DFT results

substitutional B on Si site 2 of plane 3, with 4 Si nearest neighbors, in sample 16 of an amorphous Ti₀.₅₀Si₀.₅₀ contact to Si; HSE06+SOC; bulk-to-site segregation energy -0.8 eV; ΔΦ_Bn 0.347 eV